DFT results

Crystal & System & Method & Remark & Mean Bader charge on the bonded O neighbors before the kick [e] \\
\hline
a-HfO$_{2}$ with OH at 6.7 per nm², then chlorine-substituted (Cl for OH, 6.7 per nm²) & recoil ejection of HfCl from the surface, HfCl kicked as a whole normal to and out of the surface, 2 Hf-O and 3 Hf-Cl bonds to the surface, Hf lying 2.37 Å below the top atom, 1.19 nm² lateral cell, 0 K & r2SCAN & a learned potential made the glass & -1.21 \\